Within r2SCAN+rVV10, HBr on sphalerite-type ZnS(110) with one H2S per top Zn, a third of which are split into SH and H (coverage 0.82 per nm², intact) (remark: not checked against measurements; at best metastable, as a reacted form is lower in r2SCAN+rVV10) is found to have an E_ads (negative for stable adsorption) of -0.41 eV.